DFT results

When the CaPtF6 (01-12) [R-3]/MoSe2 (0001) [P63/mmc] interface is calculated with r2SCAN+rVV10 with HSE06 band edges, the VBO (CaPtF6 relative to MoSe2) is -3.30 eV and the CBO (CaPtF6 relative to MoSe2) is -0.05 eV.
We ran r2SCAN+rVV10 on Co (100) [Fm-3m] deposited on BaSrTi2O6 (110) [I4mm] [perovskite (100)] (remark: this method failed a lab check: work of separation) and found that its work of separation is 1.94 J/m².
We ran r2SCAN+rVV10 on Ta2C (01−11) covered by Nb (110) and found that its work of separation is 4.21 J/m², its Wad (capped at 2γ_metal) is 4.21 J/m², its Young contact angle θY is 46 degrees and its interfacial separation is 2.16 Å.
We ran r2SCAN+rVV10 on TaB2 (0001) [P6/mmm] deposited on ZrOS (110) [P213] and found that its shortest interfacial contact distance is 2.16 Å and its interface dipole is 0.71 eV.
We ran r2SCAN+rVV10 with HSE06 band edges on the YScO3 (110) [Pnma]/MoS2 (0001) [P63/mmc] interface and found that its VBO (YScO3 relative to MoS2) is -0.59 eV and its CBO (YScO3 relative to MoS2) is 4.26 eV.
When ScTe (10-10) [P63/mmc] deposited on TaSi2 (10-11) [P6422] is calculated with r2SCAN+rVV10, the work of separation is 1.02 J/m², the shortest interfacial contact distance is 2.59 Å and the Φ(ScTe) − Φ(TaSi2) is -1.42 eV.
When Mo5Si3 (100) [I4/mcm] deposited on TaN (11-20) [P-6m2] is calculated with r2SCAN+rVV10, the work of separation is 4.09 J/m², the shortest interfacial contact distance is 2.07 Å and the Φ(Mo5Si3) − Φ(TaN) is -0.34 eV.
We ran DFT-HSE06 on Te (space group P3121) and found that its calculated band-gap energy with spin-orbit effects included is 0.42 eV. Experiment gives Te (trigonal) a band gap of 0.33 eV (thermal gap).
When an a-Si0.6Hf0.4O2/SiGe stack is calculated with r2SCAN with hybrid band edges, after melting in r2SCAN (remark: this method failed its lab check), the electron barrier height is 2.784 eV and the hole barrier height is 4.316 eV.
When TaN (10-10) [P-6m2] deposited on MgF2 (100) [P42/mnm] is calculated with r2SCAN+rVV10, the shortest interfacial contact distance is 2.19 Å and the interface dipole is -0.62 eV.
We ran r2SCAN with HSE06 band edges on La5Si3 on Si (100), with segregated Ag (remark: this method failed its lab check) and found that its barrier height ΦBn is 0.25 eV and its barrier height ΦBp is 0.87 eV.
When V on N-terminated diamond (100) is calculated with DFT-r2SCAN, the interface energy is 0.26 J/m².
We ran DFT-r2SCAN on amorphous Ga0.5Hf0.5O1.5N0.17 on GaN (remark: a learned potential made the glass) and found that its mass density of the insulator is 7.235 g/cm^3 and its ion-clamped dielectric constant of the insulator is 3.989.
When amorphous Lu0.7Hf0.3O1.65 on Si is calculated with DFT-r2SCAN (remark: a learned potential made the glass; this method failed its lab check), the mass density of the insulator is 9.169 g/cm^3 and the ion-clamped dielectric constant of the insulator is 3.790.
When Ir3Hf on amorphous Al2O3 is calculated with DFT-r2SCAN (remark: a learned potential made the glass), the Φm,vac (separated metal slab) is 4.180 eV and the work of adhesion Wad for rigid separation is 2.303 J/m².
We ran r2SCAN with hybrid band edges on an a-Si0.6Sr0.4O0.97N0.42/InGaSb2 stack (remark: a learned potential made the glass; this method failed its lab check) and found that its electron barrier height is 3.339 eV and its hole barrier height is 2.367 eV.
We ran r2SCAN with HSE06 band edges on Re2P on AlN (0001) (remark: this method failed its lab check) and found that its barrier height ΦBn is 1.92 eV and its barrier height ΦBp is 3.69 eV.
We ran r2SCAN+rVV10 with HSE06 band edges on the YAg (110) [Pm-3m]/C (110) [Fd-3m] interface (remark: this method failed a lab check: a barrier's change between two metals on one substrate) and found that its barrier height ΦBn is 4.19 eV and its barrier height ΦBp is 1.11 eV.
We ran r2SCAN+rVV10 on P4/nmm BaHI(001) on F-43m BeTe(110) and found that its work of separation is 0.14 J/m², its shortest interfacial contact distance is 3.80 Å and its interface dipole is -0.02 eV.
When LaPd3 (111) [Pm-3m] deposited on SiO2 (101) [P41212] is calculated with r2SCAN+rVV10, the shortest interfacial contact distance is 2.27 Å and the interface dipole is -3.43 eV.
When Hf-terminated SrHfO3 (010) covered by V (110) is calculated with r2SCAN+rVV10, the interfacial separation is 1.45 Å.
When Mo5Si3 on Si (111), with segregated Zn is calculated with DFT-r2SCAN, the interface energy is 1.37 J/m².
When Im-3m Nb(100) on Fm-3m PrH2(111) is calculated with r2SCAN+rVV10, the work of separation is 2.21 J/m², the shortest interfacial contact distance is 1.97 Å and the Φ(Nb) − Φ(PrH2) is 0.71 eV.
When the TaN (10-11) [P-62m]/HfO2 (110) [Fm-3m] interface is calculated with r2SCAN+rVV10 with HSE06 band edges (remark: this method failed a lab check: a barrier's change between two metals on one substrate), the barrier height ΦBn is 1.55 eV and the barrier height ΦBp is 3.88 eV.